Calculated properties

At the hybrid DFT (HSE06) level, tetragonal InAgS2 (+1% uniaxial strain along [100]) shows a computed direct band gap of 1.514 eV, a strain energy per atom of 0.223 meV/atom and a uniaxial stress σ (positive in tension) of 0.289 GPa. In the lab, unstrained InAgS2 (tetragonal chalcopyrite, I-42d) shows a band gap of 1.87 eV.
According to hybrid DFT (HSE06), Sn3SeTe2 (space group P-3m1, No. 164) (on the lattice of Pb3SeTe2) has a computed direct band gap of 0.331 eV.
At the DD-PBE0 level, AlSiP (space group R3m, No. 160) shows a computed direct band gap of 2.398 eV.
According to HISS+SOC, CaLaAgS3 (space group P21/m) has a computed direct band gap of 2.484 eV.